{"formula": "substrate-free HfO2 film 5 cation layers thick, cut parallel to the (-101) plane of the monoclinic P21/c crystal", "case": "bare", "xc": "r²SCAN+rVV10", "remark": "not checked against measurements; the k-mesh can miss a band edge", "electron affinity (from the bulk band edge, mean of both faces) [eV]": 2.58}
{"formula": "freestanding (111)-oriented ZrO2 thin film 3 cation layers thick, cut from the ferroelectric orthorhombic Pca2_1 phase", "case": "polar axis c, bare", "xc": "HSE06 on r²SCAN+rVV10 geometries", "remark": "not checked against measurements; the k-mesh can miss a band edge", "electron affinity (from the bulk band edge, polarization's positive face) [eV]": 2.10, "electron affinity (from the bulk band edge, polarization's negative face) [eV]": 2.95}
{"formula": "freestanding (001)-oriented Hf0.5Zr0.5O2 thin film 6 cation layers thick, cut from the ferroelectric orthorhombic Pca2_1 phase", "case": "polar axis c, Hf and Zr in alternate planes, with 1 × (O replaced by N on the positive face and O replaced by F on the negative face) per 26 Å² cell", "xc": "one-shot HSE06 on r²SCAN+rVV10 orbitals and geometries", "remark": "not checked against measurements; the k-mesh can miss a band edge", "electron affinity (from the bulk band edge, polarization's positive face) [eV]": 3.02, "electron affinity (from the bulk band edge, polarization's negative face) [eV]": 2.57}